[BLYP] Cs₂AgRhF₆ in Fm-3m, cubic: mean clamped-ion dielectric constant = 3.354, polarization-averaged long-wavelength refractive index = 1.831, birefringence (n_e − n_o) = 0.000, lowest Γ-point phonon frequency excluding acoustic modes (imaginary reported as negative) = 69.40 cm^-1
[DFT (PBEsol)] Be₂Zn₃S₂Te₃ in R3m, rhombohedral (remark: doubtful): mean clamped-ion dielectric constant = 7.541, polarization-averaged long-wavelength refractive index = 2.746
[DFT (PBEsol)] Ca₂MgS₃ in Immm, orthorhombic: mean clamped-ion dielectric constant = 5.365, polarization-averaged long-wavelength refractive index = 2.316
[DFT (PBEsol)] CaAs₂O₆ in C2/m, monoclinic: mean clamped-ion dielectric constant = 3.191, polarization-averaged long-wavelength refractive index = 1.786 [experimental value: CaAs2O6 (P-31m): refractive index = 1.629 (at 589 nm, least principal value)]
[DFT (PBEsol)] Sc₃Al₃P₂O₆ in C2/m, monoclinic (remark: doubtful): mean clamped-ion dielectric constant = 8.140, polarization-averaged long-wavelength refractive index = 2.853
[DFT-LDA] Li₂TlNO₄ in I-42m, tetragonal: mean clamped-ion dielectric constant = 4.149, polarization-averaged long-wavelength refractive index = 2.037, birefringence (n_e − n_o) = 0.004
[AM05] Na2SO4 in I-42m: mean clamped-ion dielectric constant = 1.960, polarization-averaged long-wavelength refractive index = 1.400, birefringence (n_e − n_o) = 0.002 [experimental value: Na2SO4 (thenardite): refractive index = 1.477 (anisotropic crystal); Na2SO4 (thenardite, Fddd): size of the birefringence = 0.013]
[DFT (PBEsol)] SrSn₂Te₃ in C2/m, monoclinic (remark: doubtful: the cells may differ in a second way, such as a distortion that only some of them made, so their differences needn't come from the stated change): mean clamped-ion dielectric constant = 22.96
[r2SCAN+D3(BJ)-ATM] hafnium oxide in Pbcn, orthorhombic: mean clamped-ion dielectric constant = 4.384, polarization-averaged long-wavelength refractive index = 2.094 [experimental value: HfO2 (phase not stated): electronic permittivity = 4 (from refractive index squared), refractive index = 1.95 (infrared)]
[DFT (PBEsol)] K2RuO2Cl4 in I4/mmm: mean clamped-ion dielectric constant = 3.248, polarization-averaged long-wavelength refractive index = 1.802
[r2SCAN meta-GGA] In2AlGaS4 in Cm: mean clamped-ion dielectric constant = 7.758, polarization-averaged long-wavelength refractive index = 2.785
[r2SCAN meta-GGA] Ba₂Ga₂Al₂Se₇S in Cm, monoclinic: mean clamped-ion dielectric constant = 4.974, polarization-averaged long-wavelength refractive index = 2.230
[r2SCAN meta-GGA] Ga₂Al₂S₂Te₃Se in P1, triclinic: mean clamped-ion dielectric constant = 6.466, polarization-averaged long-wavelength refractive index = 2.543
[DFT (PBEsol)] Ti₃SnO₈ in Immm, orthorhombic: mean clamped-ion dielectric constant = 6.817, polarization-averaged long-wavelength refractive index = 2.611
[DFT (PBEsol)] zirconium titanate in I4₁md, tetragonal: mean clamped-ion dielectric constant = 6.364, polarization-averaged long-wavelength refractive index = 2.523, birefringence (n_e − n_o) = 0.176 [experimental value: ZrTiO4 (Pbcn): refractive index = 2.2 (film, at 500 nm)]
[DFT (PBEsol)] Cd₂MgHg₂ZnS₆ in Cm, monoclinic, (001) biaxial strain, ε_∥ = -3%, ε_⊥ = 0 (remark: doubtful): mean clamped-ion dielectric constant = 6.766, polarization-averaged long-wavelength refractive index = 2.601
[r2SCAN meta-GGA] CsRb₂TaSe₄ in I-42m, tetragonal, at the lattice parameters of CsRb₂TaPo₄: mean clamped-ion dielectric constant = 3.100, polarization-averaged long-wavelength refractive index = 1.761, birefringence (n_e − n_o) = 0.012
[r2SCAN+D3(BJ)] Ca₂Bi₂O₇ in C2/m, monoclinic, at the lattice parameters of Ca₂V₂O₇ (remark: doubtful): mean clamped-ion dielectric constant = 4.600, polarization-averaged long-wavelength refractive index = 2.145
[r2SCAN meta-GGA] CdMgZn₃S₂Te₃ in Cm, monoclinic: mean clamped-ion dielectric constant = 6.418, polarization-averaged long-wavelength refractive index = 2.533
[r2SCAN meta-GGA] MgCd₄Te₃S₂ in Cm, monoclinic (remark: doubtful): mean clamped-ion dielectric constant = 6.264, polarization-averaged long-wavelength refractive index = 2.503
[HLE16] RbIF₆ in R-3, rhombohedral: mean clamped-ion dielectric constant = 2.115, polarization-averaged long-wavelength refractive index = 1.454, birefringence (n_e − n_o) = 0.025
[DFT (PBEsol)] K3TlIn2I6 in Cm: mean clamped-ion dielectric constant = 4.341, polarization-averaged long-wavelength refractive index = 2.083
[HLE16] lead metatantalate in P4/mmm, tetragonal, under uniaxial strain of +1.5% in the [001] direction: mean clamped-ion dielectric constant = 5.895, polarization-averaged long-wavelength refractive index = 2.428, birefringence (n_e − n_o) = -0.042
[DFT (PBEsol)] K₂ThSnSe₃S in Pm, monoclinic: mean clamped-ion dielectric constant = 6.703, polarization-averaged long-wavelength refractive index = 2.589
[r2SCAN+D4] SrAl₂Te₂Se₂ in Pnc2, orthorhombic: mean clamped-ion dielectric constant = 5.572, polarization-averaged long-wavelength refractive index = 2.361
[DFT (PBEsol)] Sr₄PbTeSe₄ in I4/m, tetragonal: mean clamped-ion dielectric constant = 7.585, polarization-averaged long-wavelength refractive index = 2.754, birefringence (n_e − n_o) = 0.545
[r2SCAN meta-GGA] CaPbS2 in R-3m: mean clamped-ion dielectric constant = 6.771, polarization-averaged long-wavelength refractive index = 2.602, birefringence (n_e − n_o) = -0.061
[DFT (PBEsol)] LiIBr2 in P63/mmc, +2% uniaxial strain along [1-100] (remark: doubtful): mean clamped-ion dielectric constant = 5.051, polarization-averaged long-wavelength refractive index = 2.248
[DFT (PBEsol)] CsKPdICl3 in Pm (remark: doubtful): mean clamped-ion dielectric constant = 3.135, polarization-averaged long-wavelength refractive index = 1.771
[DFT (PBEsol)] K₆PbGeSe₆ in Cm, monoclinic: mean clamped-ion dielectric constant = 5.196, polarization-averaged long-wavelength refractive index = 2.279
[DFT (PBEsol)] Y4N2Br5Cl in Cm: mean clamped-ion dielectric constant = 4.369, polarization-averaged long-wavelength refractive index = 2.090
[DFT (PBEsol)] Cs₂SiAs₂ in Ibam, orthorhombic: mean clamped-ion dielectric constant = 6.400, polarization-averaged long-wavelength refractive index = 2.530